Calculated properties

Compound, Space group, Method, Optical anisotropy Δn, Refractive index, experiment
aluminum titanium oxide (AlTi2O5), No. 36, "HSE06, on the structure from r²SCAN+U, of the electrons alone, at long wavelengths", 0.222, 2.190, -
tetragonal thallium indium ditelluride, -, "r²SCAN, of the electrons alone, at long wavelengths", 0.184, 3.252, -
calcium lutetium oxide (CaLu2O4), No. 62, "r²SCAN0, of the electrons alone, at long wavelengths", 0.050, 1.900, -
YAG (YAG), -, "r²SCAN, of the electrons alone, at long wavelengths", 0.000, 1.844, "refractive index = 1.83 (garnet, at 1060 nm)"
AlFeCa2PO3, No. 129, "PBEsol+U, on the structure from r²SCAN+U, of the electrons alone, at long wavelengths", 1.203, 3.145, -
ordered Mg0.4Cd0.6Se, No. 36, "r²SCAN, of the electrons alone, at long wavelengths", 0.022, 2.306, -
C-type iron(III) metaphosphate, -, "HSE06, on the structure from r²SCAN+U, of the electrons alone, at long wavelengths", 0.019, 1.679, -
Ti3Sn7O20, Cmmm, "r²SCAN, of the electrons alone, at long wavelengths", 0.146, 2.190, -
tin vanadium oxide (SnVO4), No. 65, "HSE06, on the structure from r²SCAN+U, of the electrons alone, at long wavelengths", 0.290, 2.303, -
α-lithium aluminate, -, "HSE06, of the electrons alone, at long wavelengths", 0.049, 1.702, "LiAlO2 (phase not stated): refractive index = 1.606 (at 589 nm, along c)"
Al2Cu2Te3S, No. 5, "r²SCAN, of the electrons alone, at long wavelengths", 0.015, 2.840, -
Zn3Mg2SeS4, No. 36, "r²SCAN, of the electrons alone, at long wavelengths", 0.050, 2.195, -